DFT results

We ran DFT-PBE on Cd substituting for In in Sc6In2CN (space group Fm-3m) (1 in 8) and found that its unit cell dimension a is 9.021 Å, its average nearest-neighbor distance at the 12-coordinate dopant site is 3.177 Å and its change in average atomic volume is 0.028 %.
We ran SevenNet-l3i5+D3(BJ) (machine-learned potential) on a sheet of LuNbS6 (space group Pm) (1 layer) and found that its cleavage energy E_cl is 0.42 J m-2.